Calculated properties

Ba4S3O [C2/m]; PET-MAD-S 1.6 (machine-learned potential); volume 29.3 Å³ per atom
Ga3GeCN3 [Pm, monoclinic]; AM05 (remark: doubtful: it includes the strain energy of another functional's geometry); energy of formation -0.35 eV per atom
CaLaPdZn2 [C2, monoclinic]; HISS; volume 23.1 Å³ per atom
Cs2CaCd2S4 [C2/m, monoclinic], +1.2% uniaxial strain along [100]; r²SCAN; calculated band gap 2.46 eV
BaSrCa2S4 [Cmmm, orthorhombic]; vdW-DF2; energy of mixing from BaSr3S4 and BaCa3S4 in the Cmmm structure 34.12 meV/atom
Mg2CdHg4Se7 [R3m, rhombohedral]; HSE12s; calculated smallest direct gap 0.677 eV
CaCo3SnGe [P-6m2, hexagonal]; r²SCAN; elastic constant C33 267.0 GPa; elastic constant C44 85.43 GPa; Poisson's ratio (Hill average) 0.260; longitudinal speed of sound in a polycrystal 5.515 km/s; transverse speed of sound in a polycrystal 3.140 km/s; elastic Debye temperature 412.4 K
AlIn3NP3 [Cm], +3.6% shear strain between [100] and [010]; optPBE-vdW; energy relative to the unstrained cell 2.527 meV/atom; shear stress 1.019 GPa
Sr2Sc3InO8 [Cm, monoclinic], +0.75% biaxial strain in the (100) plane; PBEsol; energy relative to the unstrained cell 1.156 meV/atom; mean in-plane stress, positive in tension 1.941 GPa
cubic ZnO2, -3% biaxial strain in the (001) plane; r²SCAN; lowest optical phonon at the zone centre (negative if imaginary) 116.9 cm⁻¹; mean electronic relative permittivity 3.786; long-wavelength refractive index (mean over directions) 1.946
Sn2GeSiO8 [C2/m]; PET-MAD-S 1.6 (machine-learned potential); volume 10.3 Å³ per atom
Cs3RbTe2 [P-4m2]; AK13; calculated band gap 4.86 eV
In2AlP2As [I-4m2, tetragonal], at 3 GPa; LDA; volume 22.9 Å³ per atom
GaSc3N4 [R-3m, rhombohedral]; HSE06; calculated band gap 1.54 eV
Mg2CdZnO4 [R3m, rhombohedral]; PBEsol; bulk modulus 160 GPa
B5N3P2 [Cm]; PET-OMAD-S (machine-learned potential); energy of formation -0.60 eV per atom